Task: estimate the PBEsol+DMFT at 600 K with a fixed double counting result for Fe₇Co in Im3̄m, no. 229.
Answer: relative DMFT spectral weight of the magnetic ions at the poorer gap edge (taken as 0 for no gap or a gap set by a wide band) 0.00 % and DMFT lasting moment m averaged over the Fe sites 1.91 Bohr magnetons

Task: estimate the r2SCAN meta-GGA result for the (010) surface of AlSI in Pca21.
Answer: surface energy σ 0.03 J m⁻²

Task: estimate the r2SCAN+rVV10 result for the (110) surface of CuScSe2 in I-42d.
Answer: surface energy σ 0.55 J m⁻²

Q: What does r2SCAN meta-GGA give for cubic VFeSb?
A: The bulk modulus is 66 GPa.